N2H4 on Ru(10-15) in the presence of preadsorbed acac (1.8 ligands/nm²), 1.69 nm² cell, acac: acetylacetonate; RPBE//rev-vdW-DF2 (remark: the same calculation in rev-vdW-DF2 missed its lab check on clean surfaces; the clean surface's cell may differ in width); E_ads − E_ads(clean surface), positive if weaker -0.06 eV